Compound  Space group  System  Method  Remark  Result
AlRu  Pm-3m  C atoms randomly occupying interstitial sites, N_defects/N_sites = 2.8/100  DFT-PBEsol  -  typical spacing from one carbon atom to the closest other carbon atom 5.45 Å; typical d_NN(C→Al) 1.93 Å; typical d_NN(C→Ru) 2.02 Å; typical spacing from one aluminum atom to the closest other aluminum atom 2.94 Å; typical d_NN(Al→Ru) 2.56 Å; typical spacing from one ruthenium atom to the closest other ruthenium atom 2.93 Å
TaC  Fm-3m  randomly placed C vacancies, 12.0 per 100 lattice sites, or 24% of the C sites  DFT-PBEsol  -  typical spacing from one carbon atom to the closest other carbon atom 3.08 Å; typical d_NN(C→Ta) 2.15 Å; typical spacing from one tantalum atom to the closest other tantalum atom 3.05 Å
Mo54Si36C10 in the amorphous state  -  generated by melt quenching  DFT-PBEsol  a learned potential made the glass  representative C-to-nearest-C distance 3.12 Å; C-to-closest-Si separation (typ.) 2.75 Å; C-to-closest-Mo separation (typ.) 2.07 Å; representative Si-to-nearest-Si distance 2.47 Å; Si-to-closest-Mo separation (typ.) 2.46 Å; representative Mo-to-nearest-Mo distance 2.71 Å
TiSi2  Fddd  C atoms randomly occupying interstitial sites, N_defects/N_sites = 11.9/100  DFT-PBEsol  a cell changed shape, which a film might not allow  typical spacing from one carbon atom to the closest other carbon atom 3.26 Å; typical d_NN(C→Ti) 2.38 Å; typical d_NN(C→Si) 1.87 Å; typical spacing from one titanium atom to the closest other titanium atom 3.12 Å; typical d_NN(Ti→Si) 2.53 Å; typical spacing from one silicon atom to the closest other silicon atom 2.47 Å
Mo65C35 in the amorphous state  -  generated by melt quenching  DFT-PBEsol  some light atoms bonded to each other; a learned potential made the glass  representative C-to-nearest-C distance 2.88 Å; C-to-closest-Mo separation (typ.) 2.07 Å; representative Mo-to-nearest-Mo distance 2.66 Å
NiSi  Pnma  C atoms randomly occupying interstitial sites, 3.1 defects/100 lattice sites, MLIP-chosen starting site  DFT-PBEsol  the interstitials may not be on their most stable site; many defects may have changed form on relaxing  typical spacing from one carbon atom to the closest other carbon atom 3.04 Å; typical d_NN(C→Ni) 1.96 Å; typical d_NN(C→Si) 1.90 Å; typical spacing from one nickel atom to the closest other nickel atom 2.60 Å; typical d_NN(Ni→Si) 2.27 Å; typical spacing from one silicon atom to the closest other silicon atom 2.63 Å